Calculated properties

At the r²SCAN level, CSi (P6_3mc) (4H, uniaxial compressive stress along [10-10]) shows a minimum Si–C distance at maximum stress among atoms that are neighbors in the unstrained crystal of 1.78 Å and a d_max(Si–C) at peak stress over pairs that are neighbors at zero strain of 1.87 Å.